Crystal & Space group & Case & Theory & Remark & Result \\
\hline
rutile TiO2 & P42/mnm & Cr on Ti's site, charge 0, spin 1, about C2 symmetry, nucleus: Cr with 6 O at 1.76 to 2.08 Å, part of the defect and with the most spin & PBEsol on HSE06 geometries & not checked against measurements & eQV_zz/h at the ⁵³Cr nucleus 25.3 MHz \\
zinc blende gallium arsenide & F$\bar{4}$3m & substitutional Cr on the Ga site, charge 0, spin 3/2, about C3v symmetry, nucleus: Cr with 4 As at 2.46 to 2.47 Å, part of the defect and with the most spin & HSE06 & not checked against measurements & eQV_zz/h at the ⁵³Cr nucleus 28.9 MHz; EFG asymmetry parameter η 0.00 \\
periclase (magnesium oxide) & - & substitutional Cr on the Mg site, charge 0, spin 2, about D4h symmetry, nucleus: Cr with 6 O at 2.07 to 2.20 Å, part of the defect and with the most spin & PBEsol on HSE06 geometries & not checked against measurements & eQV_zz/h at the ⁵³Cr nucleus -30.2 MHz \\